Simulation summary

monoclinic Ca4PtN [C2/c] was studied in DFT-r2SCAN (remark: metallic, and in good metals electrons carry most of the heat), where its B/G equals 2.00, its longitudinal sound velocity equals 4.42 km s⁻¹, its v_t equals 2.42 km s⁻¹, its mean sound speed equals 2.70 km s⁻¹, its θ_Debye equals 276 K and its lower limit of lattice thermal conductivity equals 0.61 W/mK.